Computed values

At the RPBE//rev-vdW-DF2 level, the cyclic adsorbate cyclo[C(O)CCHCHCHCCHCH] on a Rh(100) slab (remark: the same calculation in rev-vdW-DF2 missed its lab check) shows an E_form (ref. H2O(g), CH4(g), H2(g)) of 11.46 eV. At the RPBE//rev-vdW-DF2 level, HCO adsorbed on Ru(0001) precovered with 1.3 dmpd per nm² (1.59 nm² cell, dmpd: 2,4-dimethylpentadienyl) (remark: the same calculation in rev-vdW-DF2 missed its lab check on clean surfaces; an adsorbed state may be short-lived) shows an E_form (ref. CH4(g), H2O(g), H2(g)) of 1.75 eV. According to RPBE//rev-vdW-DF2, adsorbed SiH2I on the Si-terminated tetragonal-phase WSi2(112) slab with a preadsorbed CH3 coverage of 4.8 nm⁻² (A = 1.24 nm²) (remark: the same calculation in rev-vdW-DF2 missed its lab check on clean surfaces; the surface itself rearranges) has an E_form (ref. SiH4(g), HI(g), H2(g)) of 0.12 eV. At the HSE06 level, an As vacancy near the interface of HfO2 on Ga-terminated GaAs(001) (7.6 Å into the GaAs from interface 1, the upper cation-terminated (001) face of GaAs against HfO2, at a site bonded to 4 Ga, Fermi level at the VBM of GaAs, against grey As) (remark: one site in one model; includes a wider rearrangement of the stack; not checked against measurements) shows a ΔH_f (q = -2) of 5.51 eV.